{"formula": "rhombohedral Zr5Al2C3", "sg": "R-3m", "case": "(10-11) face", "xc": "r2SCAN meta-GGA", "surface energy [J/m²]": 2.01}
{"formula": "LaPt3Au2", "sg": "R3m", "case": "(0001) surface", "xc": "DFT-LDA", "surface energy [J/m²]": 1.49}
{"formula": "orthorhombic YCoGeO5", "sg": "Pbam", "case": "(201) face, no spin", "xc": "r2SCAN meta-GGA", "surface energy [J/m²]": 1.58}
{"formula": "tetragonal Ca5Ga19Si", "sg": "I4", "case": "(100) face", "xc": "r2SCAN meta-GGA", "surface energy [J/m²]": 0.77}
{"formula": "trigonal BaLa2GeS2", "sg": "P-3m1", "case": "(01-11) face", "xc": "r2SCAN meta-GGA", "surface energy [J/m²]": 0.73}
{"formula": "Pd2Cu10AgAu11", "sg": "P4mm", "case": "(102) surface", "xc": "r2SCAN meta-GGA", "surface energy [J/m²]": 1.16}
{"formula": "orthorhombic Pt4CuAl", "sg": "Cmmm", "case": "(001) face", "xc": "r2SCAN meta-GGA", "surface energy [J/m²]": 2.08}
{"formula": "cubic Th4Os3", "sg": "I-43d", "case": "(211) face", "xc": "r2SCAN meta-GGA", "surface energy [J/m²]": 1.30}
{"formula": "Cs6TlPb5Br18", "sg": "P-1", "case": "(110) surface", "xc": "r²SCAN+rVV10", "remark": "perhaps lowered by a distortion", "surface energy [J/m²]": 0.25}
{"formula": "YRh2", "sg": "P63/mmc", "case": "(10-10) surface", "xc": "r2SCAN meta-GGA", "surface energy [J/m²]": 1.93}
{"formula": "trigonal Ni12GaTe20Cl3", "sg": "P-3m1", "case": "(0001) face, no spin", "xc": "r²SCAN+rVV10", "surface energy [J/m²]": 0.06}
{"formula": "HoCuZn2O4", "sg": "P-3m1", "case": "(10-13) surface", "xc": "r2SCAN meta-GGA", "surface energy [J/m²]": 1.16}
{"formula": "trigonal TlGa11Sb12", "sg": "P3m1", "case": "(0001) face", "xc": "r²SCAN+rVV10", "remark": "may be polar", "surface energy [J/m²]": 0.76}
{"formula": "Mn6B5C", "sg": "Amm2", "case": "(100) surface", "xc": "r2SCAN meta-GGA", "surface energy [J/m²]": 2.28}
{"formula": "monoclinic Ca24Mg7PtO32", "sg": "C2/m", "case": "(021) face", "xc": "r2SCAN meta-GGA", "surface energy [J/m²]": 1.33}
{"formula": "K3Ni2TaO6", "sg": "C2/m", "case": "(110) surface", "xc": "r²SCAN+U", "surface energy [J/m²]": 0.60}
{"formula": "Na4TiTeSe3", "sg": "Pnma", "case": "(101) surface", "xc": "r²SCAN+rVV10", "remark": "perhaps lowered by a distortion", "surface energy [J/m²]": 0.34}
{"formula": "ZnBe3Te4", "sg": "I-42m", "case": "(102) surface", "xc": "r2SCAN meta-GGA", "surface energy [J/m²]": 0.40}
{"formula": "La3Lu2Al3O12", "sg": "Ia-3d", "case": "(211) surface", "xc": "r2SCAN meta-GGA", "surface energy [J/m²]": 1.66}
{"formula": "tetragonal ThZrBi", "sg": "P4/nmm", "case": "(112) face", "xc": "r²SCAN+rVV10", "surface energy [J/m²]": 1.43}
{"formula": "triclinic MoAs2S", "sg": "P-1", "case": "(001) face", "xc": "r²SCAN+rVV10", "surface energy [J/m²]": 0.58}
{"formula": "monoclinic ZnGaAl2SiN5", "sg": "P2_1", "case": "(20-3) face", "xc": "r2SCAN meta-GGA", "surface energy [J/m²]": 2.20}
{"formula": "hexagonal LaNi2Ru3", "sg": "P6/mmm", "case": "(11-20) face", "xc": "r2SCAN meta-GGA", "surface energy [J/m²]": 1.94}
{"formula": "monoclinic Na7EuBe8SiO4(AsO4)7", "sg": "C2", "case": "(011) face", "xc": "r2SCAN meta-GGA", "surface energy [J/m²]": 0.74}
{"formula": "monoclinic CuNb2O6", "sg": "P2_1/c", "case": "(201) face", "xc": "r2SCAN meta-GGA", "surface energy [J/m²]": 0.55}
{"formula": "CaMg2Se3", "sg": "P-3m1", "case": "(10-13) surface", "xc": "r²SCAN+rVV10", "surface energy [J/m²]": 0.64}
{"formula": "Ti3SbN", "sg": "Pm-3m", "case": "(111) surface", "xc": "r2SCAN meta-GGA", "remark": "perhaps lowered by a distortion", "surface energy [J/m²]": 1.39}
{"formula": "tetragonal LuIr2B2", "sg": "I4/mmm", "case": "(001) face", "xc": "DFT (PBEsol)", "surface energy [J/m²]": 2.04}
{"formula": "orthorhombic Ba2PdH4", "sg": "Pnma", "case": "(110) face", "xc": "r²SCAN+rVV10", "remark": "perhaps lowered by a distortion", "surface energy [J/m²]": 0.59}
{"formula": "hexagonal NbAs", "sg": "P-6m2", "case": "(11-20) face", "xc": "r2SCAN meta-GGA", "surface energy [J/m²]": 2.06}
{"formula": "trigonal Rb2Sc6Se6S3", "sg": "P-31m", "case": "(0001) face", "xc": "r2SCAN meta-GGA", "surface energy [J/m²]": 0.17}
{"formula": "triclinic Hg8Cd15SnSe8S16", "sg": "P1", "case": "(1-11) face", "xc": "r²SCAN+rVV10", "surface energy [J/m²]": 0.36}